First-principles data

Crystal & Case & Theory & Remark & Result \\
\hline
germanium–xenon neutral-atom pair in isolation & lowest-energy electronic solution found, vs. two non-interacting atoms & scalar-relativistic r2SCAN & not checked against measurements & two-body interaction energy at 0.7 Å separation 836.6 eV; two-body interaction energy at 0.8 Å separation 509.7 eV; two-body interaction energy at 0.9 Å separation 314.8 eV; two-body interaction energy at 1 Å separation 201.0 eV; two-body interaction energy at 1.1 Å separation 133.1 eV; two-body interaction energy at 1.2 Å separation 90.51 eV \\
germanium–cesium neutral-atom pair in isolation & lowest-energy electronic solution found, vs. two non-interacting atoms & scalar-relativistic ωB97M-V & not checked against measurements & two-body interaction energy at 2.2 Å separation 1.837 eV; two-body interaction energy at 2.4 Å separation 0.461 eV; two-body interaction energy at 2.6 Å separation -0.424 eV; two-body interaction energy at 2.8 Å separation -1.110 eV \\
an isolated pair of neutral F and W atoms & lowest electronic state found, relative to the separate atoms & scalar-relativistic ωB97M-V & not checked against measurements & two-body interaction energy at 0.5 Å separation 967.6 eV; two-body interaction energy at 0.6 Å separation 523.9 eV; two-body interaction energy at 0.7 Å separation 289.4 eV \\
chromium–cesium neutral-atom pair in isolation & lowest-energy electronic solution found, vs. two non-interacting atoms & scalar-relativistic CCSD(T) & not checked against measurements & two-body interaction energy at 0.4 Å separation 3937.2 eV; two-body interaction energy at 0.45 Å separation 2841.3 eV; two-body interaction energy at 0.5 Å separation 2053.3 eV; two-body interaction energy at 0.6 Å separation 1112.8 eV; two-body interaction energy at 0.7 Å separation 655.2 eV; two-body interaction energy at 0.8 Å separation 412.9 eV \\
an isolated pair of neutral Fe and Au atoms & lowest electronic state found, relative to the separate atoms & scalar-relativistic LDA & not checked against measurements & two-body interaction energy at 0.35 Å separation 7369.8 eV; two-body interaction energy at 0.4 Å separation 4994.1 eV; two-body interaction energy at 0.45 Å separation 3504.9 eV; two-body interaction energy at 0.5 Å separation 2527.0 eV; two-body interaction energy at 0.6 Å separation 1359.4 eV; two-body interaction energy at 0.7 Å separation 744.5 eV \\
helium–aluminum neutral-atom pair in isolation & lowest-energy electronic solution found, vs. two non-interacting atoms & scalar-relativistic MP2 & not checked against measurements & two-body interaction energy at 0.6 Å separation 66.55 eV; two-body interaction energy at 0.7 Å separation 40.91 eV; two-body interaction energy at 0.8 Å separation 25.34 eV; two-body interaction energy at 0.9 Å separation 15.91 eV; two-body interaction energy at 1 Å separation 10.19 eV; two-body interaction energy at 1.1 Å separation 6.699 eV \\
titanium–xenon neutral-atom pair in isolation & lowest-energy electronic solution found, vs. two non-interacting atoms & scalar-relativistic LDA & not checked against measurements & two-body interaction energy at 2 Å separation 3.716 eV; two-body interaction energy at 2.2 Å separation 1.383 eV; two-body interaction energy at 2.4 Å separation 0.326 eV; two-body interaction energy at 2.6 Å separation -0.099 eV; two-body interaction energy at 2.8 Å separation -0.236 eV; two-body interaction energy at 3 Å separation -0.255 eV \\
an isolated pair of neutral H and Li atoms & lowest electronic state found, relative to the separate atoms & scalar-relativistic CCSD(T) & not checked against measurements & two-body interaction energy at 1.1 Å separation -1.004 eV; two-body interaction energy at 1.2 Å separation -1.687 eV \\
an isolated pair of neutral Mg and P atoms & lowest electronic state found, relative to the separate atoms & scalar-relativistic LDA & not checked against measurements & two-body interaction energy at 0.125 Å separation 9264.5 eV; two-body interaction energy at 0.15 Å separation 6826.0 eV; two-body interaction energy at 0.2 Å separation 4015.6 eV; two-body interaction energy at 0.25 Å separation 2524.5 eV; two-body interaction energy at 0.3 Å separation 1679.3 eV; two-body interaction energy at 0.35 Å separation 1177.7 eV \\
an isolated pair of neutral Ti and Cu atoms & lowest electronic state found, relative to the separate atoms & scalar-relativistic CCSD(T) & not checked against measurements & two-body interaction energy at 0.5 Å separation 1115.2 eV; two-body interaction energy at 0.6 Å separation 576.2 eV; two-body interaction energy at 0.7 Å separation 320.7 eV; two-body interaction energy at 0.8 Å separation 190.6 eV; two-body interaction energy at 0.9 Å separation 117.6 eV; two-body interaction energy at 1 Å separation 73.17 eV \\
xenon–lead neutral-atom pair in isolation & lowest-energy electronic solution found, vs. two non-interacting atoms & scalar-relativistic MP2 & not checked against measurements & two-body interaction energy at 1 Å separation 396.8 eV; two-body interaction energy at 1.1 Å separation 258.4 eV \\
vanadium–copper neutral-atom pair in isolation & lowest-energy electronic solution found, vs. two non-interacting atoms & scalar-relativistic ωB97M-V & not checked against measurements & two-body interaction energy at 1.1 Å separation 44.90 eV; two-body interaction energy at 1.2 Å separation 27.66 eV; two-body interaction energy at 1.3 Å separation 17.12 eV; two-body interaction energy at 1.4 Å separation 10.63 eV; two-body interaction energy at 1.5 Å separation 6.545 eV; two-body interaction energy at 1.6 Å separation 3.892 eV \\
isolated neutral Tl–Tl diatomic system & lowest-energy electronic solution found, vs. two non-interacting atoms & scalar-relativistic LDA & not checked against measurements; lacks spin-orbit coupling, which matters here & two-body interaction energy at 1.2 Å separation 173.1 eV; two-body interaction energy at 1.3 Å separation 113.5 eV; two-body interaction energy at 1.4 Å separation 73.63 eV; two-body interaction energy at 1.5 Å separation 47.54 eV; two-body interaction energy at 1.6 Å separation 30.50 eV; two-body interaction energy at 1.8 Å separation 11.97 eV \\
beryllium–cobalt neutral-atom pair in isolation & lowest-energy electronic solution found, vs. two non-interacting atoms & scalar-relativistic r2SCAN & not checked against measurements; r2SCAN's free Co atom has a configuration that isn't the lowest in CCSD(T) & two-body interaction energy at 0.6 Å separation 133.7 eV; two-body interaction energy at 0.7 Å separation 74.58 eV; two-body interaction energy at 0.8 Å separation 42.26 eV; two-body interaction energy at 0.9 Å separation 24.75 eV; two-body interaction energy at 1 Å separation 15.15 eV; two-body interaction energy at 1.1 Å separation 8.826 eV \\
yttrium–niobium neutral-atom pair in isolation & lowest-energy electronic solution found, vs. two non-interacting atoms & scalar-relativistic CCSD(T) & not checked against measurements & two-body interaction energy at 0.9 Å separation 312.5 eV; two-body interaction energy at 1 Å separation 198.8 eV; two-body interaction energy at 1.1 Å separation 126.1 eV; two-body interaction energy at 1.2 Å separation 80.51 eV; two-body interaction energy at 1.3 Å separation 51.13 eV; two-body interaction energy at 1.4 Å separation 31.61 eV \\
an isolated pair of neutral N and Br atoms & lowest electronic state found, relative to the separate atoms & scalar-relativistic r2SCAN & not checked against measurements & two-body interaction energy at 0.4 Å separation 990.6 eV; two-body interaction energy at 0.45 Å separation 712.9 eV; two-body interaction energy at 0.5 Å separation 525.4 eV; two-body interaction energy at 0.6 Å separation 305.0 eV; two-body interaction energy at 0.7 Å separation 186.5 eV; two-body interaction energy at 0.8 Å separation 113.3 eV \\